Computed values

- low-density a-InGaZnO4 (ρ = 4.75 g/cm³), Zn atom (bonded to 3 O and 1 H; to 4 O without the defect; 1.88 Å from the defect) at an O vacancy holding one H (charge +1; as H on metal; the missing O was bonded to 1 Ga and 3 Zn; nearest metals Ga at 1.7 Å, Zn at 2.0 Å, Zn at 2.3 Å, Zn at 2.6 Å and Ga at 3.8 Å): r2SCAN (remark: not checked against measurements; a learned potential made the glass; without the cell's charged background, about 0.2 eV higher per unit of positive charge; with the core hole its sign may differ) ΔEB(Zn 1s, initial state) with respect to the pristine-film Zn average 0.74 eV, Zn 1s binding energy shift in the initial-state approximation, relative to the same atom without the defect 1.01 eV
- amorphous InGaZnO_x (In/Ga/Zn molar ratio 1/3/6), Zn atom (bonded to 4 O; 3.31 Å from the defect) at an O vacancy holding two H (charge 0; as two H on metals; the missing O was bonded to 1 In, 1 Ga and 2 Zn; nearest metals Ga at 1.8 Å, Zn at 1.8 Å, Zn at 2.5 Å, In at 2.9 Å and Zn at 3.5 Å): r2SCAN (remark: not checked against measurements; a learned potential made the glass; includes a lasting rearrangement of the glass; with the core hole its sign may differ) ΔEB(Zn 1s, initial state) with respect to the pristine-film Zn average 0.20 eV, Zn 1s binding energy shift in the initial-state approximation, relative to the same atom without the defect 0.10 eV
- amorphous InGaZnO_x (In/Ga/Zn molar ratio 5/1/6), Zn atom (bonded to 4 O; to 5 O without the defect; 2.61 Å from the defect) at an O vacancy (charge +2; the missing O was bonded to 2 In and 2 Zn; nearest metals In at 2.5 Å, Zn at 2.6 Å, Zn at 2.6 Å, Zn at 2.6 Å and In at 2.7 Å): r2SCAN (remark: not checked against measurements; a learned potential made the glass; without the cell's charged background, about 0.2 eV higher per unit of positive charge; with the core hole its sign may differ) ΔEB(Zn 1s, initial state) with respect to the pristine-film Zn average 0.60 eV, Zn 1s binding energy shift in the initial-state approximation, relative to the same atom without the defect 0.50 eV
- amorphous InGaZnO_x (In/Ga/Zn molar ratio 2/1/1), Zn atom (bonded to 4 O; to 5 O without the defect; 3.20 Å from the defect) at interstitial H (charge -1; as H on metal; nearest metals Zn at 1.6 Å, Zn at 1.7 Å, In at 2.6 Å, Ga at 2.9 Å and Zn at 3.2 Å): r2SCAN (remark: not checked against measurements; a learned potential made the glass; usually not the lowest form at this charge; includes a lasting rearrangement of the glass; without the cell's charged background, about 0.2 eV higher per unit of positive charge; with the core hole its sign may differ) ΔEB(Zn 1s, initial state) with respect to the pristine-film Zn average -0.10 eV, Zn 1s binding energy shift in the initial-state approximation, relative to the same atom without the defect -0.12 eV
- amorphous InGaZnO_x (In/Ga/Zn molar ratio 3/1/2), Zn atom (bonded to 4 O; 2.33 Å from the defect) at interstitial H (charge -1; as a hydroxyl; nearest metals Zn at 2.3 Å, Zn at 2.5 Å, In at 2.6 Å, In at 2.6 Å and In at 2.9 Å): r2SCAN (remark: not checked against measurements; a learned potential made the glass; it may ionize in a larger cell; metals trap two of the electrons, and in HSE06 such forms are almost never as stable as charge +1; without the cell's charged background, about 0.2 eV higher per unit of positive charge; with the core hole its sign may differ) ΔEB(Zn 1s, initial state) with respect to the pristine-film Zn average 0.09 eV, Zn 1s binding energy shift in the initial-state approximation, relative to the same atom without the defect 0.11 eV
- amorphous indium-zinc oxide (1:5 In:Zn), Zn atom (bonded to 4 O; to 5 O without the defect; 2.41 Å from the defect) at interstitial H (charge +1; as a hydroxyl; nearest metals Zn at 2.4 Å, Zn at 2.5 Å, Zn at 2.6 Å, Zn at 2.6 Å and Zn at 2.7 Å): r2SCAN (remark: not checked against measurements; a learned potential made the glass; includes a lasting rearrangement of the glass; without the cell's charged background, about 0.2 eV higher per unit of positive charge; with the core hole its sign may differ) ΔEB(Zn 1s, initial state) with respect to the pristine-film Zn average -0.39 eV, Zn 1s binding energy shift in the initial-state approximation, relative to the same atom without the defect 0.13 eV
- amorphous In-Zn oxide (In:Zn = 1:1), Zn atom (bonded to 4 O; 2.90 Å from the defect) at an O vacancy (charge +2; the missing O was bonded to 3 In; nearest metals In at 1.9 Å, In at 2.1 Å, In at 2.6 Å, Zn at 2.9 Å and Zn at 3.3 Å): r2SCAN (remark: not checked against measurements; a learned potential made the glass; without the cell's charged background, about 0.2 eV higher per unit of positive charge; with the core hole its sign may differ) ΔEB(Zn 1s, initial state) with respect to the pristine-film Zn average 0.25 eV, Zn 1s binding energy shift in the initial-state approximation, relative to the same atom without the defect -0.02 eV
- amorphous InGaZnO_x (In/Ga/Zn molar ratio 4/2/3), Zn atom (bonded to 5 O; 2.59 Å from the defect) at an O vacancy holding one H (charge -1; as H on metal; the missing O was bonded to 3 In and 1 Zn; nearest metals In at 1.9 Å, In at 2.2 Å, In at 2.2 Å, In at 2.4 Å and Zn at 2.9 Å): r2SCAN (remark: not checked against measurements; a learned potential made the glass; it may ionize in a larger cell; metals trap two of the electrons, and in HSE06 such forms are almost never as stable as charge +1; without the cell's charged background, about 0.2 eV higher per unit of positive charge; with the core hole its sign may differ) ΔEB(Zn 1s, initial state) with respect to the pristine-film Zn average -0.36 eV, Zn 1s binding energy shift in the initial-state approximation, relative to the same atom without the defect -0.06 eV